Zr4Ti3Mn5V4 (I4mm, no. 107) / PBEsol / formation energy 0.01 eV/atom
MgYCu4 (F-43m) / SevenNet-l3i5 (machine-learned potential) / formation energy -0.24 eV/atom
ScPt2Ge (Cmcm, no. 63) / PBEsol / formation energy -1.01 eV/atom
Mo8IrRuPt4Ni2 (Imm2) / PET-OMat-S (machine-learned potential) / formation energy -0.10 eV/atom
Mg8S3O2SeTe2 (Pmm2, no. 25) / r2SCAN / formation energy -1.59 eV/atom
WPt9In2 (P4/mmm) / r2SCAN+SOC / formation energy -0.36 eV/atom
ZrSnS4 (C2/c, no. 15) / LDA (remark: doubtful: it includes the strain energy of another functional's geometry) / formation energy -1.03 eV/atom
ordered InSe0.5S0.5 (Pmn21, no. 31) / HSE06 / formation energy -0.60 eV/atom
Ba2SrMg2As4 (C2/m, no. 12) / TPSS (remark: doubtful: it includes the strain energy of another functional's geometry) / formation energy -1.09 eV/atom
LiGaS2 (I-42d, no. 122) / SCAN+rVV10 / formation energy -1.22 eV/atom
Ni6TiGe4 (P-6m2, no. 187) / MACE-MPA-0 (machine-learned potential) / formation energy -0.36 eV/atom
Pd4Te (Fdd2, no. 43) / PET-OMAD-S (machine-learned potential) / formation energy -0.18 eV/atom
HgB2SnO6 (R-3, no. 148) / SevenNet-l3i5 (machine-learned potential) / formation energy -1.75 eV/atom
ordered CoGe1.5Si0.5 (Aem2, no. 39) / PET-OMat-S (machine-learned potential) / formation energy -0.20 eV/atom
Ti3TaC2N2 (R-3m, no. 166) / PBEsol / formation energy -1.38 eV/atom
CsRb3Sn4Bi4 (Cm, no. 8) / PET-OMat-S+D3(BJ) (machine-learned potential) / formation energy -0.26 eV/atom